Calculated properties

monoclinic AgSrO2 (space group C2/m)
functional: TM
energy of formation: -1.56 eV/atom

orthorhombic Pt2Pd4Ge3 (space group Amm2)
functional: PBEsol
remark: doubtful: the cell and its end members may not have kept one structure
energy of mixing from Pt2Ge and Pd2Ge in the P-62m structure: -29.43 meV/atom

tetragonal TiYO (space group P4/nmm)
functional: OFR2
energy of formation: -1.97 eV/atom

CoNi3Si8 (space group Pm-3m), -1.5% uniaxial strain along [110]
functional: r²SCAN
electron-phonon coupling constant λ: 0.157
electrons' mean free path at 300 K: 30.92 nm

Ba3Bi2O5Se (space group P4/mmm)
functional: SevenNet-0 (machine-learned potential)
volume: 21.7 Å³/atom

tetragonal Ti4C (space group I4_1/amd), cell parameters taken from V4C
functional: PBEsol
density of states within about 0.2 eV of the Fermi level: 0.937 states/eV per atom

cubic Pd2TiMg (space group Fm-3m), cell parameters taken from MgHfPd2
functional: BEEF-vdW
lowest optical phonon at the zone centre (negative if imaginary): 76.79 cm⁻¹

tetragonal CoLaSi (space group I4_1md)
functional: MACE-MPA-0 (machine-learned potential)
lowest optical phonon at the zone centre (negative if imaginary): 45.27 cm⁻¹

tetragonal HfTi3CN3 (space group I4mm)
functional: MACE-MPA-0 (machine-learned potential)
shear modulus (Hill average): 186.2 GPa
Young's modulus (Hill average): 456.7 GPa
elastic constant C11: 567.5 GPa
elastic constant C12: 139.1 GPa
elastic constant C13: 138.4 GPa
elastic constant C33: 538.1 GPa

tetragonal LiEuSF (space group P4/nmm)
functional: SevenNet-l3i5 (machine-learned potential)
bulk modulus: 56 GPa

orthorhombic AgGe (space group Cmcm)
functional: PBEsol
electron-phonon coupling constant λ: 0.828
electrons' mean free path at 300 K: 6.221 nm

tetragonal SnGa2ZnN4 (space group I-42m)
functional: r²SCAN
hole mass (harmonic mean over directions): 0.283 m_e

In2Al2N3Sb (space group Pm), +3% biaxial strain in the (100) plane
functional: PBEsol
volume: 17.1 Å³/atom

K2SrMgBi2 (space group P-4m2)
functional: LDA
remark: doubtful
hole mass (harmonic mean over directions): 1.613 m_e

triclinic Sc2Si4O11 (space group P-1)
functional: G0W0+BSE
binding energy of the lowest direct exciton: 1.948 eV
energy of the lowest bright exciton: 5.819 eV
refractive index at 589 nm with excitons: 1.605

monoclinic In10PN (space group P2/m)
functional: r²SCAN
remark: doubtful: the cells may differ in a second way, such as a distortion that only some of them made, so their differences needn't come from the stated change
density of states within about 0.4 eV of the Fermi level: 0.332 states/eV per atom